Calculated properties

We ran RPBE//rev-vdW-DF2 on the reaction AlI* → Al* + I* on Al-terminated D023-ZrAl3(110) (remark: this method puts whole depositions too far uphill) and found that its energy of reaction with all species adsorbed separately is -0.36 eV. When the CF₃C(O)₂CHC(CF₃)O* fragmentation step giving CHC(CF₃)O* + CF₃C(O)O* on an Rh(100) slab is calculated with rev-vdW-DF2 (remark: not checked against measurements), the energy of reaction with all species adsorbed separately is -0.93 eV. When the reaction AlH2(dmap)* → AlH2* + dmap* on Al/Cu-terminated η2-CuAl(001) (axes b < c < a) (dmap: 1-dimethylamino-2-propoxide) is calculated with r2SCAN+rVV10//rev-vdW-DF2 (remark: this method puts whole depositions too far uphill), the energy of reaction with all species adsorbed separately is 0.85 eV.